DFT results

amorphous InGaZnO4 of low density (4.75 g/cm³), In atom (neighbours O at 2.12, 2.16, 2.18 and 2.31 Å; nearest metal Ga at 3.01 Å; 2.99 Å from the defect) with the most spin in its sphere at an O vacancy holding one H (charge 0; as H on metal; the missing O was bonded to 3 In; nearest metals In at 2.3 Å, In at 2.3 Å, In at 3.0 Å, Zn at 3.2 Å and Ga at 3.2 Å) | HSE06 on r2SCAN geometries (remark: a learned potential made the glass; this form is never the stable one in HSE06) | l = 0 component of the spin population in the atom's PAW augmentation sphere: 0.201 electrons | np↑ − np↓ within the atomic PAW sphere: 0.076 electrons | atomic d spin population ρd within the PAW radius: 0.005 electrons